First-principles data

According to HSE03, ordered Hg0.4Zn0.6Se0.8Te0.2 in R3m, No. 160 has a m_e* of 0.06 m₀.
At the HSE06 hybrid DFT level, Cs2AgAuCl4F2 in Fmmm, No. 69 (remark: doubtful: two programs disagree under PBEsol) shows a m_e* of 1.17 m₀.
At the DFT-LDA level, Ba4Ca5Se3Te6 in C2, No. 5 (remark: doubtful) shows a m_e* of 0.36 m₀.
At the LAK level, ordered HfTi2Si0.5Ge0.5O8 in Immm, No. 71 shows a m_e* of 1.57 m₀.
According to r2SCAN+rVV10, TiSnPtS6 in R3, No. 146 has a m_e* of 1.21 m₀.
At the DFT-LDA level, BiSbSTeSe in Cm, No. 8 shows a m_e* of 0.42 m₀.
At the r2SCAN meta-GGA level, Na3Sr3As2Sb in P-62m, No. 189 shows a m_e* of 0.19 m₀.
At the DFT (PBEsol) level, In2Al3GaN6 in Pm, No. 6 shows a m_e* of 0.19 m₀.